First-principles data

crystal & symmetry & theory & result \\
\hline
Ti$_{6}$KS$_{8}$ & P$\bar{3}$, #147 & r2SCAN & nearest neighbours (Ti–S) 2.44 Å; nearest neighbours (K–S) 3.28 Å \\
In$_{4}$Pd$_{2}$Mg$_{3}$ & C2/m, #12 & r2SCAN & interband ε2 (3 eV) 8.1; interband ε2 (5 eV) 3.6 \\